{"formula": "trigonal Ge₇Si", "sg": "P3m1, trigonal", "case": "Fᵢ[0], Si-rich case, periodic cell with 32 atoms", "xc": "GGA-PBE", "E_form [eV]": -2.00}
{"formula": "ZrCu5", "sg": "F-43m", "xc": "GGA-PBEsol", "average DOS within approximately ±0.4 eV of the Fermi level [states/eV per atom]": 0.464}
{"formula": "Bi3SbSeTe5", "case": "sheet", "xc": "WC", "remark": "doubtful", "IP [eV]": 5.47}
{"formula": "Sr2H3I", "sg": "P-3m1", "case": "S substituting for I, 1 in 4", "xc": "RPBE", "remark": "doubtful: the moment doesn't fit the electron count, so bands are partly filled on this k-mesh", "computed largest energy gap near the Fermi level [eV]": 2.265, "computed energy gap between occupied and unoccupied states [eV]": 0.000}
{"formula": "zinc-blende CdTe", "case": "Mn_Cd, on 1 of 16 sublattice sites", "xc": "HSE", "maximum local spin moment [Bohr magnetons]": 4.423}
{"formula": "TiMoSi2", "sg": "P21/m", "case": "(010) surface, 5.9 Å film", "xc": "LDA", "average distance from each atom to its closest neighbor [Å]": 2.423, "film thickness (nucleus to nucleus) [Å]": 4.157, "minimum interatomic distance [Å]": 2.379}
{"formula": "orthorhombic ZnMgGe₄O₁₀", "sg": "Amm2, orthorhombic", "case": "Zn_Ge[0] (site 2 of 2), 48-atom host supercell", "xc": "r²SCAN", "total magnetic moment per cell [Bohr magnetons]": 2, "maximum local spin moment [Bohr magnetons]": 0.328}
{"formula": "YInSc4Al4N10", "sg": "P-1", "xc": "GGA-PBE", "hole eff. mass (directional harmonic avg.) [m₀]": 0.419, "YSc₂Al₂N₅–InSc₂Al₂N₅ mixing energy (C2/m endmembers as reference) [meV per atom]": -2.262}
{"formula": "tetragonal RhLi₄H₄", "sg": "I4/m, tetragonal", "case": "(001) facet, 8.1 Å thick film", "xc": "PBE+rVV10L", "average DOS within approximately ±0.2 eV of the Fermi level [states/eV per atom]": 0.178}
{"formula": "3C-SiC", "xc": "Tersoff (force field)", "highest zone-center phonon frequency of the computed cell [1/cm]": 989.7, "ΔH_mix from the Fd3̄m end members C and Si [meV per atom]": -164.6}
{"formula": "trigonal AlIn₂P₃", "sg": "P3m1, trigonal", "case": "(112̄0) facet, 8.2 Å thick film", "xc": "vdW-DF-cx", "EA [eV]": 4.07}
{"formula": "rhombohedral InAlO₃", "sg": "R3c, rhombohedral", "xc": "LDA", "lattice parameter along the a axis [Å]": 5.100, "cell parameter along the c axis [Å]": 13.19}
{"formula": "orthorhombic Au₂LiKS₂", "sg": "Amm2, orthorhombic", "case": "(010) facet, 8.8 Å thick film", "xc": "HSE06@PBE", "remark": "doubtful: the cells may differ in a second way, such as a distortion that only some of them made, so their differences needn't come from the stated change", "computed smallest valence-to-conduction band gap at the same k-point [eV]": 2.857}
{"formula": "PbSnTe2", "case": "(110) film, about 10 Å thick ({100} on the underlying cubic axes)", "xc": "GGA-PBEsol", "IP [eV]": 4.09}
{"formula": "monoclinic BaNCSCl", "sg": "P2₁/m, monoclinic", "case": "(010) facet, 4.6 Å thick film", "xc": "MACE-MPA-0 (machine-learned potential)", "surface energy [J m-2]": 0.23}
{"formula": "ε-FeSi", "sg": "P2₁3, cubic", "case": "(001) facet, 8.8 Å thick film", "xc": "rev-vdW-DF2", "remark": "doubtful", "computed bandgap energy [eV]": 0.00, "experiment": "bulk FeSi (cubic, P213): band gap = 0.06 eV (approximate, below 100 K; gap closes at higher temperature)"}
{"formula": "In3Al2As5", "sg": "Imm2", "xc": "SevenNet-0 (machine-learned potential)", "Voigt–Reuss–Hill shear modulus [GPa]": 22.15, "modulus of elasticity (Hill average) [GPa]": 57.88, "Poisson's ratio (Voigt–Reuss–Hill average)": 0.307, "empirical-model Hv [GPa]": 3.344, "polycrystalline longitudinal sound velocity [km s⁻¹]": 4.088, "shear sound speed (polycrystalline) [km s⁻¹]": 2.158}
{"formula": "orthorhombic Ni₂Pd₄Si₃", "sg": "Amm2, orthorhombic", "xc": "r²SCAN", "formation enthalpy [eV per atom]": -0.63}
{"formula": "Cd₂SrSb₂", "case": "(112̄0) slab, ~9 Å thick", "xc": "GGA-PBEsol", "lattice parameter along the a axis [Å]": 7.737, "unit cell dimension b [Å]": 8.151, "average distance from each atom to its closest neighbor [Å]": 2.924, "thickness d from the bottommost to the topmost atom [Å]": 7.522}
{"formula": "hexagonal Ga₂InP₃", "sg": "P6₃mc, hexagonal", "xc": "PET-OMAD-S (machine-learned potential)", "atomic volume [A^3/atom]": 21.9}
{"formula": "rhombohedral W₄Nb", "sg": "R3̄m, rhombohedral", "case": "(0001) facet, 4.6 Å thick film", "xc": "GGA-PBE", "surface energy [J m-2]": 3.28}
{"formula": "ZnI₂", "case": "Se_I in a sheet, on 1 of 24 sublattice sites", "xc": "r²SCAN", "lattice parameter along the a axis [Å]": 4.148, "thickness d from the bottommost to the topmost atom [Å]": 3.507, "average distance from the dopant site to its 2 nearest neighbors [Å]": 2.409, "ΔA_atom/A_atom [%]": -1.316}
{"formula": "rhombohedral Sn₃Ge₃N₈", "sg": "R3, rhombohedral", "case": "V_N[0] (next to 3 Sn), 28-atom host supercell", "xc": "GGA-PBE", "average outward movement of the atoms coordinating the defect site [Å]": -0.191, "maximum atomic displacement in the host lattice [Å]": 0.193}
{"formula": "Ga3PAsSb", "sg": "Imm2", "case": "(100) surface, 4.0 Å film", "xc": "PET-OMat-S+D3(BJ) (machine-learned potential)", "surface energy [J m-2]": 0.66}
{"formula": "CdS", "sg": "P63mc", "case": "(10-10) surface, 7.3 Å film", "xc": "HSE", "EA [eV]": 4.09, "experiment": "CdS (wurtzite, P63mc): electron affinity = 4.73 eV"}
{"formula": "rhombohedral WTiNa₂O₆", "sg": "R3, rhombohedral", "xc": "GGA-PBEsol", "atomic volume [A^3/atom]": 11.2}
{"formula": "rhombohedral CdPbSSe", "sg": "R3m, rhombohedral", "case": "V_Se[0], 28 atoms per supercell, pure elements as reference", "xc": "PET-OMAD-S (machine-learned potential)", "E_form [eV]": 2.10}
{"formula": "rhombohedral Sb₂S₃", "sg": "R3̄m, rhombohedral", "case": "2D sheet, 1-layer", "xc": "PBE+D3(BJ)", "average distance from each atom to its closest neighbor [Å]": 2.707, "thickness d from the bottommost to the topmost atom [Å]": 6.517, "lattice parameter along the a axis [Å]": 3.873}
{"formula": "tetragonal IrLaSi₃", "sg": "I4mm, tetragonal", "case": "Oᵢ[0], 25 atoms per supercell, pure elements as reference", "xc": "r²SCAN", "remark": "doubtful: it includes the strain energy of another functional's geometry", "E_form [eV]": -2.86}
{"formula": "rhombohedral AlInAs₂", "sg": "R3m, rhombohedral", "case": "Sn_As (next to 1 Al and 3 In), dopant: Sn, 12.5%", "xc": "r²SCAN", "computed energy gap between occupied and unoccupied states [eV]": 0.000}
{"formula": "rhombohedral AlGa₂ScO₆", "sg": "R3, rhombohedral", "case": "Hg_Al, on 1 of 4 sublattice sites", "xc": "GGA-PBE", "total magnetic moment per cell [Bohr magnetons]": 0.998, "maximum local spin moment [Bohr magnetons]": 0.123}
{"formula": "trigonal TiZr₂N₃", "sg": "P3̄m1, trigonal", "xc": "PW91", "average DOS within approximately ±0.4 eV of the Fermi level [states/eV per atom]": 0.350}